formula; space group; system; theory; remark; defect formation energy [eV]
cadmoselite (cadmium selenide); -; neutral Cd vacancy (VCd), 36-atom host supercell, Cd-rich regime; PET-OMat-S (machine-learned potential); -; 2.97
ordered Ga0.2Al0.8As; Imm2; neutral native Ga interstitial (Ga_{i}), 30 atoms per supercell, pure elements as reference; LDA; -; 2.75
orthorhombic magnesium silicon nitride; -; neutral native Mg interstitial (Mg_{i}), 32 atoms per supercell, pure elements as reference; SevenNet-0 (machine-learned potential); -; 4.92
strontium orthoplumbate; Pbam; neutral Pb antisite on the Sr site (PbSr), 28 atoms per supercell, pure elements as reference; SevenNet-l3i5 (machine-learned potential); -; 3.82
aluminum hydride; Fd-3m; neutral H vacancy (VH), 64-atom host supercell, Al-rich regime; PET-OMat-S+D3(BJ) (machine-learned potential); -; 0.99
ordered ZnSe0.5Te0.5; Cm; neutral O interstitial (O_{i}), (11-20) biaxial strain ε = -1.5%, 32-atom cell, relative to the pure elements; GGA-PBEsol; -; -0.23
zincblende aluminum arsenide; -; neutral Al vacancy (VAl), 32-atom host supercell, As-rich regime; PET-OMat-S (machine-learned potential); -; 3.20
CuPt-ordered InAlP2; R3m; neutral P vacancy (next to 3 Al and 1 In), 28-atom cell, from the pure elements; PBE+D3(BJ); doubtful: it includes the strain energy of another functional's geometry; 3.86
NbAsP; C2/m; neutral As-on-Nb antisite, 36-atom cell, from the pure elements; PET-OMAD-S (machine-learned potential); -; 3.49
AlGa2In3P6; P3m1; neutral Al antisite on the In site (AlIn) (site 3 of 3), 36 atoms per supercell, pure elements as reference; GGA-PBE; -; -0.92
Al4SbPAs2; Pm; neutral P vacancy, 32-atom cell, from the pure elements; GGA-PBE; -; 4.15
zirconium nitride; P63/mmc; neutral N vacancy (VN), Zr-rich chemical potentials, 36 atoms per supercell, biaxial ε_∥ = +0.8% in (0001); GGA-PBEsol; -; -0.30
TaMo; Cmmm; neutral Ta vacancy, 32-atom cell, Ta-rich; SevenNet-0 (machine-learned potential); -; 2.47
Cu2CaSrO4; P4/mmm; neutral O vacancy (VO), 32 atoms per supercell, pure elements as reference; PBE+D3(BJ); doubtful: it includes the strain energy of another functional's geometry; 2.57
ordered Zr0.5Ti0.5C; R-3m; neutral Zr vacancy (VZr), 28 atoms per supercell, pure elements as reference; GGA-PBE; -; 8.55
2H-SiC; P63mc; neutral C-on-Si antisite, 36-atom cell, Si-rich; GGA-PBEsol; doubtful: it includes the strain energy of another functional's geometry; 4.20
Li2TaNbO6; R3; neutral Nb vacancy, 40-atom cell, from the pure elements; GGA-PBE; doubtful: it includes the strain energy of another functional's geometry; 17.11
ordered Ge0.5Si0.5O2; Cmmm; neutral F interstitial (F_{i}), 24 atoms per supercell, pure elements as reference; SevenNet-0 (machine-learned potential); -; 2.84
GaYSe3; P3m1; neutral Se vacancy (VSe) (next to 3 Ga), 35 atoms per supercell, pure elements as reference; LDA; doubtful: it includes the strain energy of another functional's geometry; 3.06
Al2Ga2InSb5; Cm; neutral Sb antisite on the Ga site (SbGa) (site 1 of 2), 30 atoms per supercell, pure elements as reference; GGA-PBEsol; doubtful; 1.59
hafnium germanate; Cmmm; neutral O vacancy (VO) (next to 1 Ge and 2 Hf), -0.8% biaxial strain in the (010) plane of the ordered structure, 24-atom supercell, referenced to the pure elements; MACE-MPA-0 (machine-learned potential); -; 5.38
ordered WS1.5Se0.5; P3m1; neutral Se vacancy (VSe), 24 atoms per supercell, pure elements as reference; LDA; doubtful: it includes the strain energy of another functional's geometry; 2.86
GeSb2Se2Te2; R3m; neutral Sb-on-Se antisite (next to 3 Ge), 28-atom cell, from the pure elements; r²SCAN+rVV10; doubtful: it includes the strain energy of another functional's geometry; 0.77
Cd3Zn2S4Te; I-4m2; neutral Zn vacancy (VZn), 30 atoms per supercell, pure elements as reference; GGA-PBE; doubtful: it includes the strain energy of another functional's geometry; 3.18
ordered Zr0.5Ti0.5N; R-3m; neutral O interstitial (O_{i}), 28 atoms per supercell, pure elements as reference; LDA; doubtful: it includes the strain energy of another functional's geometry; -0.62
Cd3MgSe2Te2; Pm; neutral native Te interstitial (Te_{i}), 32 atoms per supercell, pure elements as reference; PET-OMAD-S+D3(BJ) (machine-learned potential); -; 1.43
ordered W0.5Mo0.5Si2; Cmmm; neutral Si vacancy (VSi) (next to 2 Mo, 5 Si and 3 W), 36 atoms per supercell, pure elements as reference; GGA-PBEsol; -; 3.07
SnGe4Se2Te3; Cm; neutral Ge antisite on the Se site (GeSe) (site 2 of 2), 30 atoms per supercell, pure elements as reference; GGA-PBEsol; doubtful; 1.39
cesium silver indium chloride double perovskite; Fm-3m; neutral Cs vacancy (VCs), 30 atoms per supercell, pure elements as reference; GGA-PBEsol; -; 4.81
Nb2Ta3TiN6; Pm; neutral Ta vacancy (VTa) (site 3 of 3), 24 atoms per supercell, pure elements as reference; PET-OMAD-S (machine-learned potential); -; 1.78
2H-molybdenum disulfide; P63/mmc; neutral Mo vacancy (VMo), 24-atom host supercell, S-rich regime; LDA; doubtful: it includes the strain energy of another functional's geometry; 3.86
ordered Ge0.75Si0.25; P3m1; neutral Si antisite on the Ge site (SiGe) (site 3 of 9), 36-atom host supercell, Ge-rich regime; GGA-PBEsol; -; -0.10